First-principles data

We ran GGA-PBEsol on ZnSiO3 [Cm] (+2% uniaxial strain along [001], other dimensions held) and found that its strain energy E_s is 2.255 meV/atom and its uniaxial normal stress (compression negative) is 3.469 GPa.
We ran GGA-PBE on CaBe2Ge2-type Pt2SrAs2 and found that its average volume per atom is 21 Å3/atom.
When a two-dimensional (2D) nanosheet of ordered AlTe0.25Se0.25S0.5 is calculated with GGA-PBE (remark: doubtful), the electron affinity is 3.9 eV.
We ran LDA on MnRuGd2O6 [Fm-3m] (remark: without LO-TO splitting) and found that its highest phonon wavenumber at q = 0 (without LO–TO splitting) is 829 cm⁻¹.
We ran PBE+U on V6Sr2O13 [Cm] and found that its net magnetization is 0.4 Bohr magnetons per atom.
We ran GGA-PBE on Ga4AlP5 [Imm2] (-2.4% biaxial strain in the (001) plane) and found that its calculated bandgap is 1.4 eV.
We ran LDA on Fe3MgSe4 [P-4m2] (spins alternating (110) planes) and found that its N(E) within ~0.4 eV of E_F is 0.763 states/eV per atom and its maximum spin magnetic moment on a single atom is 2.665 μ_B.
When ordered ZnS0.5Se0.5 [P3m1] (-1% biaxial strain in the (0001) plane) is calculated with r²SCAN (remark: without LO-TO splitting), the highest phonon wavenumber at q = 0 (without LO–TO splitting) is 308 cm⁻¹.
We ran PW91 on ZnAg2O2 [P2_1/c] (remark: doubtful: it includes the strain energy of another functional's geometry) and found that its formation energy from the elements is -0.5 eV atom⁻¹.
When SnCuAg2 [P2_1/m] (+2.4% biaxial strain in the (001) plane) is calculated with PBEsol+D3(BJ) (remark: doubtful: the k-mesh, or the interpolation on it, may be too coarse), the N(E) within ~0.2 eV of E_F is 0.274 states/eV per atom.
When Ge2BiSbTe5 [Cm] is calculated with r²SCAN, the calculated bandgap is 0.2 eV.
When β-Ge3N4 is calculated with GGA-PBE, the calculated direct band gap is 1.745 eV.